First-principles data

* H at an interstitial site near the interface between (11̄00)-oriented 4H-SiC and its SiO₂ overlayer, depth of 1.7 Å in amorphous SiO₂ from interface 1, 1 O neighbor(s) in charge state +1, 1 O neighbor(s) in charge state -1: HSE06 (remark: one site in one model; its rebonding leaves an atom further out short of a bond; involves a charge that breaks a bond of the interface's own; the H stays a proton, with its electrons on the stack's own atoms; this method missed its lab check; includes rebonding) mass-weighted displacement ΔQ between charge states +1 and 0 8.1 amu^½ Å
* monoclinic gallium sesquioxide, point defect Pb_Ga, Ga sublattice position coordinated by 6 O atoms, mean separation 2.00 Å, total spin magnetization 0 μB (charge state +1), 1 μB (charge state 0): HISS (remark: one charge is never the lowest (negative U)) mass-weighted displacement ΔQ between charge states +1 and 0 2.47 amu^½ Å, maximum atomic displacement between charge states +1 and 0 0.19 Å
* wurtzite gallium mononitride [P6₃mc, No. 186], Li_Ga-Zn_Ga associate, net spin moment: 1 μB for charge 0, 2 μB for charge -1, metastable defect configuration for charge -1: DD-r²SCAN mass-weighted displacement ΔQ between charge states 0 and -1 3.24 amu^½ Å, maximum atomic displacement between charge states 0 and -1 0.32 Å
* zinc-blende Si₀.₅Ge₀.₅, point defect Au_Si, alloy with ordered site occupancy, spin-only moment 2 μ_B at charge state +1, 1 μ_B at charge state 0: r2SCAN (remark: the spin is unsure) mass-weighted displacement ΔQ between charge states +1 and 0 1.77 amu^½ Å, maximum atomic displacement between charge states +1 and 0 0.07 Å
* monoclinic hafnium(IV) oxide [P2₁/c, No. 14], point defect Feᵢ, μ_tot(q = +2) = 4 μB, μ_tot(q = +1) = 3 μB: r2SCAN (remark: the spin is unsure) mass-weighted displacement ΔQ between charge states +2 and +1 2.04 amu^½ Å, maximum atomic displacement between charge states +2 and +1 0.13 Å
* interstitial H near the SiO₂/Si₀.₇₅Ge₀.₂₅(110) interface, with the Si₀.₇₅Ge₀.₂₅ strained to Si, Si₀.₇₅Ge₀.₂₅ side of interface 1, 0.3 Å in, coordinated by 2 Si when charged +1 and by 1 Si when charged -1: HSE06 (remark: one site in one model; a metastable level; its rebonding leaves an atom further out short of a bond; this method missed its lab check; includes rebonding) mass-weighted displacement ΔQ between charge states +1 and 0 5.7 amu^½ Å
* elemental silicon-I, N_Si-S_Si associate, μ_tot(q = +1) = 0 μB, μ_tot(q = 0) = 1 μB: r2SCAN (remark: depends on the cell's size) mass-weighted displacement ΔQ between charge states +1 and 0 0.43 amu^½ Å, maximum atomic displacement between charge states +1 and 0 0.02 Å
* beta-trisilicon tetranitride, point defect Tc_Si, μ_tot(q = -5) = 2 μB, μ_tot(q = -6) = 1 μB: HISS (remark: an unsure charge correction) mass-weighted displacement ΔQ between charge states -5 and -6 1.32 amu^½ Å, maximum atomic displacement between charge states -5 and -6 0.09 Å
* substitutional Ga on the Si site near the interface of SiO₂ on the polar faces of Al₀.₂₅Ga₀.₇₅N, N-face (0001̄) Al₀.₂₅Ga₀.₇₅N/a-SiO₂ interface 2, site 5.8 Å into the SiO₂, bonded to 4 O: HSE06 (remark: one site in one model; a metastable level; includes a wider rearrangement of the stack; involves a charge at which the stack's own anions bond to each other; this method missed its lab check; includes rebonding) mass-weighted displacement ΔQ between charge states +1 and 0 17.1 amu^½ Å
* corundum (aluminum(III) oxide), F_O-Hᵢ associate, net spin moment: 1 μB for charge -1, 0 μB for charge -2, metastable defect configuration for charge -1: DD-r²SCAN (remark: one charge is never the lowest (negative U); it has rearranged away from the named sites) mass-weighted displacement ΔQ between charge states -1 and -2 3.39 amu^½ Å, maximum atomic displacement between charge states -1 and -2 0.46 Å
* HfZrO4 [Pc], W on Hf's site next to interstitial H, net spin 1 μB at charge +2 and 2 μB at charge +1, in a metastable form at charge +2: DD-r²SCAN (remark: the pair isn't bound at some charges) mass-weighted displacement ΔQ between charge states +2 and +1 1.33 amu^½ Å, maximum atomic displacement between charge states +2 and +1 0.09 Å
* alpha-quartz silicon(IV) oxide [P3₂21, No. 154], C_Si-V_O associate, net spin moment: 0 μB for charge +2, 1 μB for charge +1, metastable defect configuration for charge +1: HISS (remark: one charge is never the lowest (negative U); an unsure charge correction) mass-weighted displacement ΔQ between charge states +2 and +1 2.56 amu^½ Å, maximum atomic displacement between charge states +2 and +1 0.37 Å